Task: estimate the DFT-r2SCAN result for cleavage on the (100) plane of CdTe (F-43m) (cut between atomic planes 1.64 Å apart, with Te outermost on one side and Cd on the other) (remark: not checked against measurements).
Answer: σ_max of the rigid traction–separation curve 12.3 GPa and critical opening δc at peak cohesive stress 1.05 angstrom